Computed values

| Crystal | System | Functional | Result |
|---|---|---|---|
| gaseous ZnFBr⁻ | doublet, anion of: bromofluorozinc | ωB97X-D3(BJ) | Zn-F distance 1.870 Å; Zn-Br distance 2.444 Å; Br-Zn-F angle 118 degrees |
| the transition state of the gas-phase ligand exchange SiF4 + Zn(C2H5)2 → SiF3CH2CH3 + Zn(C2H5)F | singlet path | ωB97X-D3(BJ) | Zn-F distance (forming bond) 2.32 Å; Zn-F Mayer bond order (forming bond) 0.14 |
| gaseous ZnF(OH) | - | PBE0-D3(BJ) | Zn-F distance (centre to ligand) 1.725 Å; Zn-O distance (centre to ligand) 1.748 Å; intrinsic atomic orbital charge on the central Zn 1.48 e; Bader charge on the central Zn 1.29 e |
| product adduct in the gas-phase ligand-exchange reaction of IrF6 with Zn(C2H5)2 to give Ir(C2H5)F5 and Zn(C2H5)F | total spin 3/2 | ωB97X-D3(BJ) | Zn-F distance (bond that the reaction forms) 1.78 Å; Zn-F Mayer bond order (bond that the reaction forms) 0.82 |